Simulation summary

SnGe2Si3N8 (C2/m), +1.2% uniaxial strain along [100] | LDA | computed minimum direct band gap 1.126 eV
SnGeSi$_{2}$O$_{8}$ (P1), biaxially strained by +1% in the (001) plane | LDA | computed minimum direct band gap 2.953 eV
Ca4SbI5 (I4/mmm) | PBE+D3(BJ) | computed minimum direct band gap 1.739 eV
SnZnO$_{2}$ (P4/nmm) | PBE0 (remark: doubtful: the step to a band edge, which was taken from another method's bands, may not hold here) | computed minimum direct band gap 2.906 eV